CdBe₄Se₅ (I4̄m2) | r²SCAN+rVV10 | formation energy from the elements -0.9 eV/atom
ordered CdSb₀.₇₅As₀.₂₅ (P2₁), temperature: 600, bands: hse06, carriers: electrons, doping: 19 | r²SCAN's bands fitted to HSE06's (with spin-orbit coupling) | input bandgap (HSE06+SOC) 0.35 eV
YTh₃C₂As₂ (R3m) | DFT-r2SCAN | total magnetic moment per atom 0.0 μB/atom
Pb₂MoO₄ (P4̄2₁c) | r²SCAN+U | largest atom-resolved magnetic moment 1.07 Bohr magnetons | Js 0.00 T | energy advantage of parallel spin alignment over the best alternative arrangement -9 meV per magnetic atom
LaBi₂Te₄I (P6₃mc) | DFT-HSE06 | calculated minimum direct band gap 1.37 eV
Tm₃Ag₃Sb₄ (I4̄3d) | r²SCAN+rVV10 | calculated density 9.35 g cm⁻³ | ΔE vs. competing phases 129 meV atom⁻¹
Ag₂MgSnTe₄ (I4̄2m) | DFT-HSE06 | calculated minimum direct band gap 0.82 eV
Cd₃In (Pm3̄m) | r²SCAN+rVV10 | formation energy from the elements 0.0 eV/atom
Ba₄PdSb₂(100) surface (I4̄2d) | r²SCAN+rVV10 | IP 3.1 eV
Bi5V3O15 (P1) | r²SCAN+U | shear modulus 35 GPa | E-modulus 88 GPa
ordered GeSe₀.₅S₀.₅ (R3m) | DFT-r2SCAN | CB to CB+1 separation ΔE at the CBM k-point 0.72 eV | smallest separation ΔE_min to the next band for near-edge hole states 2.57 eV | hole effective mass in the lightest direction 0.10 m₀ | largest principal effective mass of holes 0.21 m₀ | energy separation between the VBM and the opposite-spin valence band edge 0.00 eV | splitting between the top two valence bands at the VBM 2.67 eV
TiSe₂S (P2₁/m), carriers: both | DFT-HSE06 | minimum vertical separation between the two highest valence bands near the VBM (HSE06) 0.10 eV | HSE06-calculated contrast of electron vs. hole directions 5.8 | average effective mass of the heavier carrier (HSE06) 0.89 m₀